First-principles data

* Mg₃GaO (space group Pm3̄m): r²SCAN+rVV10 volume per atom 15.1 A^3/atom
* Ga₄AlN₂As₃ (space group R3m), cell parameters taken from Ga₄AlN₂P₃: HISS computed VBM–CBM gap 0.00 eV
* Ta₂W₂O₁₁ (space group R3̄m): HSE06+D3 volume per atom 15.8 A^3/atom
* HfRu₂Cd (space group P4/mmm): HSE06 (remark: without LO-TO splitting) highest Γ-point phonon frequency 235 cm-1
* YTi₂TaO₈ (space group I4̄m2): GAM (remark: doubtful: it includes the strain energy of another functional's geometry) formation energy per atom -2.58 eV per atom
* Au5In (space group P-62m): LDA volume per atom 17.2 A^3/atom
* Sr₃AsBr₃ (space group Pm3̄m): HSE06 computed VBM–CBM gap 2.28 eV
* Sc₆In₃PN₂ (space group C2/m): PBEsol (remark: without LO-TO splitting) highest Γ-point phonon frequency 456 cm-1
* TaNb4Mo (space group Cmmm), +1% uniaxial strain along [100]: PET-OMAD-S (machine-learned potential) volume per atom 17.2 A^3/atom
* Sn4AsSbBr2 (space group P2/m): PBEsol volume per atom 29.0 A^3/atom
* V₂Ru₃Cu (space group P4/mmm): r2SCAN volume per atom 13.1 A^3/atom
* Cs₂HgPbS₄ (space group C2): LAK (remark: doubtful: it includes the strain energy of another functional's geometry) formation energy per atom -0.76 eV per atom